At the PBEsol level, B5P3Sb2 [R3m] shows a calculated smallest direct gap of 1.331 eV.